{"formula": "rock-salt PbPo", "case": "(001) face, 6.6 Å slab", "xc": "rVV10", "remark": "doubtful: it includes the strain energy of another functional's geometry", "surface energy γ [J/m2]": 0.29}
{"formula": "Ru₂AuAl₃", "sg": "P4/mmm", "case": "(110) face, 10.9 Å slab", "xc": "DFT-PBEsol", "calculated band gap [eV]": 0.00}
{"formula": "Sr2AuBiO6", "sg": "C2/m", "case": "Lu substituting for Sr, 1 in 10", "xc": "optB88-vdW", "calculated largest gap near EF [eV]": 1.237, "calculated gap between the highest occupied and lowest unoccupied levels [eV]": 0.000}
{"formula": "Zr₂Fe₃Si", "sg": "P6₃/mmc", "case": "(101̄0) face, 8.5 Å slab", "xc": "MACE-MPA-0 (machine-learned potential)", "surface energy γ [J/m2]": 2.36}
{"formula": "Hf₂TaMoSi₂", "sg": "Pmn2₁", "case": "(100) face, 5.3 Å slab", "xc": "PET-OMAD-S (machine-learned potential)", "surface energy γ [J/m2]": 2.76}
{"formula": "CaCr₂HfO₆", "sg": "R3", "case": "neutral calcium vacancy (VCa), 40-atom supercell", "xc": "DFT-PBEsol", "remark": "doubtful: the moment doesn't fit the electron count, so bands are partly filled on this k-mesh", "M_tot per cell [μB]": 0.910, "maximum site-projected spin moment [μB]": 2.340}
{"formula": "Sr₂Zr₂Sb₂OF₂", "sg": "I4/mmm", "xc": "DFT-HSE06", "D(E) averaged from about 0.2 eV below to about 0.2 eV above EF [states/eV per atom]": 0.278}
{"formula": "HfZr2S3Se3", "case": "sheet", "xc": "DFT-PBEsol", "ionization potential (IP) [eV]": 5.78}
{"formula": "anti-ReO3 Cu₃N", "case": "chromium substitutional on copper (CrCu), 4.17% Cr doping", "xc": "DFT-r2SCAN", "unit-cell edge length a [angstrom]": 3.800, "mean dopant-site bond length (CN = 2) [angstrom]": 1.984, "per-atom volume change ΔV/V0 [%]": 0.962}
{"formula": "D022 TaAl₃", "sg": "I4/mmm", "case": "lithium substitutional on tantalum (LiTa), 1 of 9 replaced", "xc": "DFT-PBEsol", "substitutional energy [eV]": 1.19}
{"formula": "Cd₂SiGeP₄", "sg": "I4̄", "xc": "DFT-r2SCAN", "incompressibility [GPa]": 79}
{"formula": "WAlC₂", "sg": "P3m1", "case": "neutral carbon on the aluminum site (CAl), 36-atom supercell", "xc": "DFT-PBEsol", "D(E) averaged from about 0.4 eV below to about 0.4 eV above EF [states/eV per atom]": 0.312}
{"formula": "Ti₃Fe₂Ga", "sg": "P4/mmm", "xc": "PET-OMat-S (machine-learned potential)", "E_form [eV/atom]": -0.40}
{"formula": "Ba2YSnO6", "sg": "Fm-3m", "case": "S substituting for O, 1 in 18", "xc": "DFT (LDA)", "D(E) averaged from about 0.4 eV below to about 0.4 eV above EF [states/eV per atom]": 0.439}
{"formula": "In6Ga2PNAs6", "sg": "P1", "xc": "PET-MAD-S 1.6 (machine-learned potential)", "Voigt–Reuss–Hill shear modulus [GPa]": 31.46, "Young's modulus (Voigt–Reuss–Hill average) [GPa]": 81.05, "maximum phonon frequency at Γ (simulation cell) [cm⁻¹]": 466.8, "excess enthalpy over a mechanical mixture of Cm In₃GaNAs₃ and Cm In₃GaPAs₃ [meV/atom]": 6.593, "VRH Poisson's ratio": 0.288, "Vickers hardness (empirical model) [GPa]": 4.751}
{"formula": "VPt3Te8", "sg": "P-3m1", "case": "Bi substituting for Pt (site 2 of 2), 1 in 9", "xc": "rVV10", "D(E) averaged from about 0.4 eV below to about 0.4 eV above EF [states/eV per atom]": 0.546, "spin polarisation of the electronic states near the Fermi level [%]": 38.45, "M_tot per cell [μB]": 4.904, "maximum site-projected spin moment [μB]": 1.882}
{"formula": "Ni₅ZnP", "sg": "P4/mmm", "case": "carbon substitutional on phosphorus (CP), 1 of 4 replaced", "xc": "r2SCAN+SOC", "D(E) averaged from about 0.4 eV below to about 0.4 eV above EF [states/eV per atom]": 0.920}
{"formula": "Ba₄GaGe₇", "sg": "P6̄m2", "xc": "DFT-r2SCAN", "atomic volume [Å3/atom]": 28.1}
{"formula": "CaTa₂Ru₃", "sg": "P4/mmm", "xc": "r2SCAN+SOC", "D(E) averaged from about 0.4 eV below to about 0.4 eV above EF [states/eV per atom]": 0.496}
{"formula": "Zr₂MnRh", "sg": "P4/mmm", "case": "(110) face, 11.3 Å slab", "xc": "DFT-PBEsol", "surface energy γ [J/m2]": 2.19}
{"formula": "Ta₂VO₆", "sg": "P3̄1m", "xc": "BLYP", "maximum site-projected spin moment [μB]": 2.548}
{"formula": "La8AgCu2", "sg": "C2/m", "xc": "DFT-PBEsol", "E_form [eV/atom]": -0.07}
{"formula": "Y₃ZnGa₂", "sg": "P4/mmm", "case": "(110) face, 9.9 Å slab", "xc": "DFT-PBEsol", "electron work function [eV]": 3.59}
{"formula": "Ti2CuH2", "sg": "I4/mmm", "case": "(100) surface, 6.2 Å film", "xc": "DFT-r2SCAN", "film thickness t from the outermost nuclear positions [angstrom]": 5.278, "shortest interatomic distance d_min [angstrom]": 1.834}
{"formula": "KRhO2", "sg": "R-3m", "case": "N substituting for O, 12.5% N", "xc": "DFT-HSE06", "unit-cell edge length a [angstrom]": 3.177, "unit cell dimension c [angstrom]": 17.28, "mean dopant-site bond length (CN = 3) [angstrom]": 1.975, "per-atom volume change ΔV/V0 [%]": 0.488}
{"formula": "Pb₃CdSeTe₃", "sg": "Amm2", "case": "aluminum substitutional on lead (AlPb) (next to 2 Se and 4 Te), 1 of 12 replaced", "xc": "DFT-HSE06", "calculated largest gap near EF [eV]": 0.397, "calculated gap between the highest occupied and lowest unoccupied levels [eV]": 0.000}
{"formula": "Hf₂CSi", "sg": "P6₃/mmc", "xc": "DFT-PBEsol", "remark": "without LO-TO splitting", "highest phonon wavenumber at q = 0 (without LO–TO splitting) [cm⁻¹]": 597}
{"formula": "SrB₆", "sg": "Pm3̄m", "xc": "DFT-r2SCAN", "E_form [eV/atom]": -0.53, "measured": "formation enthalpy = -50.4 kcal/mol (298 K)"}
{"formula": "Ga₄GeSb₂Se", "sg": "I4̄2m", "xc": "SCAN+rVV10", "calculated gap between the highest occupied and lowest unoccupied levels [eV]": 0.032}
{"formula": "Pt4AuCu", "sg": "P4/mmm", "case": "(110) surface, 5.9 Å film", "xc": "vdW-DF3-opt2", "electron work function [eV]": 5.74}
{"formula": "W₃VS₄Se₄", "sg": "P3m1", "xc": "HSE06+D3(BJ)", "D(E) averaged from about 0.4 eV below to about 0.4 eV above EF [states/eV per atom]": 0.042, "spin polarisation of the electronic states near the Fermi level [%]": 20.16, "maximum site-projected spin moment [μB]": 1.131}
{"formula": "SnTe₂", "sg": "P4₂/nmc", "xc": "r2SCAN+D3(BJ)", "atomic volume [Å3/atom]": 36.6}